Crystal	Space group	Theory	Remark	Result	experiment
Ca4O3F2	C2/m	r²SCAN	-	clamped-ion dielectric permittivity ε(∞) 2.81; phonon contribution to the static permittivity 6.21; n 1.68; birefringence 0.081; normal-incidence reflectivity from ε∞ 0.064; αe 12.4 Å³ per formula unit	-
Mo3Te2Se4	P3m1	r2SCAN and r2SCAN+rVV10	-	clamped-ion dielectric permittivity ε(∞) 13.5; phonon contribution to the static permittivity 0.59; n 3.68; birefringence 1.611; normal-incidence reflectivity from ε∞ 0.328; αe 39.7 Å³ per formula unit	-
SiO2	Cm	r²SCAN	-	clamped-ion dielectric permittivity ε(∞) 1.87; phonon contribution to the static permittivity 1.25; n 1.37; birefringence 0.020; normal-incidence reflectivity from ε∞ 0.024; αe 3.03 Å³ per formula unit	SiO2 (amorphous): electronic permittivity = 2.13; SiO2 (cristobalite): refractive index = 1.487 (at 589 nm); SiO2 (quartz (amethyst), P3121): size of the birefringence = 0.009 (single crystal)
NaZnZr2F11	C2/m	r²SCAN	has imaginary modes	clamped-ion dielectric permittivity ε(∞) 2.22; n 1.49; birefringence 0.018; normal-incidence reflectivity from ε∞ 0.039; αe 14.7 Å³ per formula unit; maximum polar-mode LO frequency ωLO 676 cm^-1	-
Zr2O(AsO4)2	C2/m	HSE	-	clamped-ion dielectric permittivity ε(∞) 3.26; n 1.81; birefringence 0.049; normal-incidence reflectivity from ε∞ 0.082; αe 19.1 Å³ per formula unit	-
AgTaO3	R-3c	r²SCAN	has imaginary modes	clamped-ion dielectric permittivity ε(∞) 5.94; n 2.44; birefringence 0.003; normal-incidence reflectivity from ε∞ 0.175; αe 8.99 Å³ per formula unit; maximum polar-mode LO frequency ωLO 769 cm^-1	-
GaCrF5	Immm	r2SCAN+U and HSE06	has imaginary modes	clamped-ion dielectric permittivity ε(∞) 2.17; n 1.47; birefringence 0.012; normal-incidence reflectivity from ε∞ 0.037; αe 6.04 Å³ per formula unit; maximum polar-mode LO frequency ωLO 717 cm^-1	-
NiSnO3	R3c	r2SCAN+U and HSE06	-	clamped-ion dielectric permittivity ε(∞) 4.28; phonon contribution to the static permittivity 6.15; n 2.07; birefringence 0.022; normal-incidence reflectivity from ε∞ 0.121; αe 6.88 Å³ per formula unit	-
ScAlV2O6	P1	HSE	-	clamped-ion dielectric permittivity ε(∞) 4.50; n 2.12; birefringence 0.068; normal-incidence reflectivity from ε∞ 0.129; αe 13.0 Å³ per formula unit	-
CrSBr	Pmmn	r2SCAN+rVV10 and HSE06	-	clamped-ion dielectric permittivity ε(∞) 6.40; phonon contribution to the static permittivity 2.70; n 2.53; birefringence 0.697; normal-incidence reflectivity from ε∞ 0.188; αe 10.2 Å³ per formula unit	-
CsMnAs	P4/nmm	r2SCAN+rVV10 and HSE06	-	clamped-ion dielectric permittivity ε(∞) 7.07; phonon contribution to the static permittivity 3.25; n 2.66; birefringence 0.405; normal-incidence reflectivity from ε∞ 0.206; αe 13.5 Å³ per formula unit	-
Dy2ZnS4	Pnma	r²SCAN	-	clamped-ion dielectric permittivity ε(∞) 5.52; phonon contribution to the static permittivity 8.10; n 2.35; birefringence 0.015; normal-incidence reflectivity from ε∞ 0.162; αe 24.0 Å³ per formula unit	-
CsH3P2O7·H2O	P-1	HSE	-	clamped-ion dielectric permittivity ε(∞) 2.24; n 1.50; birefringence 0.030; normal-incidence reflectivity from ε∞ 0.040; αe 13.7 Å³ per formula unit	-
T′-Pr2CuO4	I4/mmm	r2SCAN and HSE06	-	clamped-ion dielectric permittivity ε(∞) 4.75; phonon contribution to the static permittivity 11.4; n 2.18; birefringence 0.268; normal-incidence reflectivity from ε∞ 0.137; αe 13.0 Å³ per formula unit	-
NdBO3	P-1	r²SCAN	-	clamped-ion dielectric permittivity ε(∞) 3.45; phonon contribution to the static permittivity 8.44; n 1.86; birefringence 0.130; normal-incidence reflectivity from ε∞ 0.090; αe 6.56 Å³ per formula unit	NdBO3 (Pnma): refractive index = 1.903 (at 589 nm, greatest principal value)
TmP5	P2_1/m	r²SCAN	-	clamped-ion dielectric permittivity ε(∞) 11.8; phonon contribution to the static permittivity 1.93; n 3.43; birefringence 0.185; normal-incidence reflectivity from ε∞ 0.301; αe 22.3 Å³ per formula unit	-
CaSnN2	R-3m	r²SCAN	-	clamped-ion dielectric permittivity ε(∞) 6.68; phonon contribution to the static permittivity 14.2; n 2.59; birefringence 0.194; normal-incidence reflectivity from ε∞ 0.195; αe 8.16 Å³ per formula unit	-
Au3Sb2F18	P2_1/c	r2SCAN+rVV10 and HSE06	-	clamped-ion dielectric permittivity ε(∞) 2.61; phonon contribution to the static permittivity 2.14; n 1.62; birefringence 0.163; normal-incidence reflectivity from ε∞ 0.055; αe 26.7 Å³ per formula unit	-
BiAuSeS	R3m	r2SCAN and r2SCAN+rVV10	-	clamped-ion dielectric permittivity ε(∞) 9.52; phonon contribution to the static permittivity 20.2; n 3.09; birefringence 0.097; normal-incidence reflectivity from ε∞ 0.261; αe 21.0 Å³ per formula unit	-
CuPtRhS4	Imma	HSE	-	clamped-ion dielectric permittivity ε(∞) 11.5; n 3.40; birefringence 0.079; normal-incidence reflectivity from ε∞ 0.297; αe 22.5 Å³ per formula unit	-
B1 CsCl	-	HSE	-	clamped-ion dielectric permittivity ε(∞) 2.34; n 1.53; birefringence 0.000; normal-incidence reflectivity from ε∞ 0.044; αe 6.10 Å³ per formula unit	refractive index = 1.534 (rock-salt, at 589 nm, high-temperature phase); CsCl (Pm-3m): electronic permittivity = 2.63 (290 K)
Gd3BiO7	Cmcm	r2SCAN and HSE06	-	clamped-ion dielectric permittivity ε(∞) 4.32; phonon contribution to the static permittivity 18.3; n 2.08; birefringence 0.040; normal-incidence reflectivity from ε∞ 0.123; αe 19.8 Å³ per formula unit	-
K4V2O7	C2/m	HSE	-	clamped-ion dielectric permittivity ε(∞) 2.70; n 1.64; birefringence 0.025; normal-incidence reflectivity from ε∞ 0.059; αe 19.5 Å³ per formula unit	-
K2RuCl6	C2/m	HSE	-	clamped-ion dielectric permittivity ε(∞) 3.43; n 1.85; birefringence 0.060; normal-incidence reflectivity from ε∞ 0.089; αe 24.0 Å³ per formula unit	-